HSE06 hybrid DFT gives Mn at the Hf position (MnHf) in HfZrO$_4$ in P$\bar{1}$, triclinic (alloy with an ordered atomic arrangement) a nearest-neighbour distance d$_{NN}$ of Mn (neighbour: O), charge +3 of 1.80 Å, an off-center distance of the Mn dopant, charge state +3 of 0.43 Å, a nearest-neighbour distance d$_{NN}$ of Mn (neighbour: O), charge 0 of 1.84 Å, an off-center distance of the Mn dopant, charge state 0 of 0.29 Å, a nearest-neighbour distance d$_{NN}$ of Mn (neighbour: O), charge -1 of 1.87 Å and an off-center distance of the Mn dopant, charge state -1 of 0.27 Å. r2SCAN meta-GGA gives Mn at the Sr position (MnSr) in cubic SrTiO$_3$ a nearest-neighbour distance d$_{NN}$ of Mn (neighbour: O), charge +2 of 1.80 Å, an off-center distance of the Mn dopant, charge state +2 of 1.13 Å, a nearest-neighbour distance d$_{NN}$ of Mn (neighbour: O), charge +1 of 1.96 Å, an off-center distance of the Mn dopant, charge state +1 of 0.94 Å, a nearest-neighbour distance d$_{NN}$ of Mn (neighbour: O), charge 0 of 2.21 Å and an off-center distance of the Mn dopant, charge state 0 of 0.71 Å.